First-principles data

isolated Ne⁰–Sr⁰ atom pair, lowest electronic state located, positive if the negative end points away from Sr by scalar-relativistic r2SCAN => dipole at 3 Å internuclear separation -1.25 D, dipole at 3.25 Å internuclear separation -0.96 D, dipole at 3.5 Å internuclear separation -0.70 D
gaseous Ru(NH2)2, name: diamidoruthenium by ωB97M-V without VV10//ωB97X-D3(BJ) (remark: a ground state's spin is unsure) => magnitude of the dipole moment 0.97 D
isolated Xe⁰–Ba⁰ atom pair, lowest electronic state located, positive if the negative end points away from Ba by scalar-relativistic r2SCAN => dipole at 2.4 Å internuclear separation -0.28 D, dipole at 2.6 Å internuclear separation -1.15 D, dipole at 2.8 Å internuclear separation -1.93 D, dipole at 3 Å internuclear separation -2.51 D, dipole at 3.25 Å internuclear separation -2.87 D, dipole at 3.5 Å internuclear separation -2.85 D
gaseous WF6(NHMe2), name: (dimethylamine)hexafluorotungsten by ωB97M-V without VV10//ωB97X-D3(BJ) => magnitude of the dipole moment 5.90 D
gaseous Nb(NtBu)(OH)3, name: (tert-butylimido)trihydroxoniobium by ωB97M-V without VV10//ωB97X-D3(BJ) => magnitude of the dipole moment 3.28 D
an isolated pair of neutral F and K atoms, lowest electronic state found, positive if the K end is positive by scalar-relativistic r2SCAN => dipole at 0.9 Å internuclear separation -0.34 D, dipole at 1 Å internuclear separation -0.18 D, dipole at 1.1 Å internuclear separation -0.19 D, dipole at 1.2 Å internuclear separation -0.15 D, dipole at 1.3 Å internuclear separation 0.58 D, dipole at 1.4 Å internuclear separation 1.80 D
isolated Rb⁰–Cs⁰ atom pair, lowest electronic state located, positive if the negative end points away from Cs by scalar-relativistic r2SCAN => dipole at 0.35 Å internuclear separation -2.40 D, dipole at 0.4 Å internuclear separation -0.29 D, dipole at 0.45 Å internuclear separation 0.44 D, dipole at 0.5 Å internuclear separation -1.22 D, dipole at 0.6 Å internuclear separation -1.51 D, dipole at 0.7 Å internuclear separation -0.98 D
isolated Fe⁰–Os⁰ atom pair, lowest electronic state located, positive if the negative end points away from Os by scalar-relativistic r2SCAN => dipole at 1.3 Å internuclear separation -0.10 D, dipole at 1.4 Å internuclear separation 0.01 D, dipole at 1.5 Å internuclear separation 0.03 D, dipole at 1.6 Å internuclear separation 0.12 D, dipole at 1.8 Å internuclear separation -0.67 D, dipole at 2 Å internuclear separation -1.04 D
gaseous Ta(NMe2)2, name: bis(dimethylamido)tantalum by ωB97M-V without VV10//ωB97X-D3(BJ) => magnitude of the dipole moment 0.68 D
isolated N⁰–Si⁰ atom pair, lowest electronic state located, positive if the negative end points away from Si by scalar-relativistic r2SCAN (remark: the basis may hold a barely bound electron too tightly) => dipole at 0.15 Å internuclear separation -1.91 D
isolated In⁰–Xe⁰ atom pair, lowest electronic state located, positive if the negative end points away from Xe by scalar-relativistic r2SCAN => dipole at 2.4 Å internuclear separation 3.62 D, dipole at 2.6 Å internuclear separation 2.99 D, dipole at 2.8 Å internuclear separation 2.40 D, dipole at 3 Å internuclear separation 1.87 D, dipole at 3.25 Å internuclear separation 1.33 D, dipole at 3.5 Å internuclear separation 0.92 D
gaseous WOCl4 by PBE0-D3(BJ) => μ_D 0.58 D, ε_HOMO -8.94 eV, calculated frontier orbital energy gap 4.01 eV, zero-point vibration energy 23.2 kJ/mol, standard absolute entropy, 298 K 383 J/(mol K)
gaseous WOCl by PBE0-D3(BJ) => μ_D 1.48 D, ε_HOMO -6.96 eV, calculated frontier orbital energy gap 3.81 eV, zero-point vibration energy 9.2 kJ/mol, standard absolute entropy, 298 K 309 J/(mol K)
isolated Ag⁰–In⁰ atom pair, lowest electronic state located, positive if the negative end points away from In by scalar-relativistic r2SCAN => dipole at 0.8 Å internuclear separation 0.71 D, dipole at 0.9 Å internuclear separation -0.39 D, dipole at 1 Å internuclear separation -0.24 D, dipole at 1.1 Å internuclear separation 0.67 D, dipole at 1.2 Å internuclear separation -0.23 D, dipole at 1.3 Å internuclear separation -0.66 D
gaseous Cu((CH3)3CNH) by ωB97X-D3(BJ) => permanent electric dipole moment (μ) 3.08 D
isolated Se⁰–Pd⁰ atom pair, lowest electronic state located, positive if the negative end points away from Pd by scalar-relativistic r2SCAN (remark: the basis may hold a barely bound electron too tightly) => dipole at 0.35 Å internuclear separation -1.35 D
isolated In⁰–La⁰ atom pair, lowest electronic state located, positive if the negative end points away from La by scalar-relativistic r2SCAN => dipole at 0.8 Å internuclear separation -1.47 D, dipole at 0.9 Å internuclear separation -0.03 D, dipole at 1 Å internuclear separation 1.66 D, dipole at 1.1 Å internuclear separation 3.52 D, dipole at 1.2 Å internuclear separation 4.96 D, dipole at 1.3 Å internuclear separation 6.00 D
gaseous CoCp(CO), name: carbonyl(cyclopentadienyl)cobalt by ωB97M-V without VV10//ωB97X-D3(BJ) => magnitude of the dipole moment 0.94 D
gaseous RhOI, name: iodooxorhodium by ωB97M-V without VV10//ωB97X-D3(BJ) => magnitude of the dipole moment 2.69 D
gaseous WOF4(OMe2) by PBE0-D3(BJ) => molecular dipole 4.75 D, ε_HOMO -9.12 eV, calculated E_LUMO − E_HOMO 5.98 eV, zero point energy 250.4 kJ/mol, S⦵(298 K) 452 J/(mol K), strongest infrared absorption peak, harmonic wavenumber 673 cm-1
gaseous CF3CF=CH2, name: 2,3,3,3-tetrafluoropropene by ωB97M-V without VV10//ωB97X-D3(BJ) => magnitude of the dipole moment 2.21 D, static electronic polarizability (α_xx + α_yy + α_zz)/3 6.22 Å³
gaseous Ga(MeCN)Cl3, from the crystal with space group P21/c by rev-vdW-DF2 => net dipole moment 9.61 D, harmonic wavenumber of the lowest-frequency vibrational mode 30 cm-1, average Ga–Cl bond length 2.154 angstrom, average Ga–N bond length 2.075 angstrom
gaseous LaPhCl2 by PBE0-D3(BJ) => molecular dipole 4.70 D, ε_HOMO -7.20 eV, calculated E_LUMO − E_HOMO 5.10 eV, zero point energy 238.1 kJ/mol, S⦵(298 K) 441 J/(mol K), strongest infrared absorption peak, harmonic wavenumber 315 cm-1
gaseous ZnEt2(OH2), name: aquadiethylzinc by ωB97M-V without VV10//ωB97X-D3(BJ) => magnitude of the dipole moment 2.55 D